We ran DFT (PBEsol) on the neutral Cr vacancy (site 2 of 2) in Mo₅Cr₃N₈ [Pmm2, No. 25] (supercell of 32 atoms) and found that its DOS within ~0.4 eV of EF is 0.512 states/eV per atom, its net spin magnetic moment per cell is 0.000 Bohr magnetons and its maximum local spin moment is 0.000 Bohr magnetons.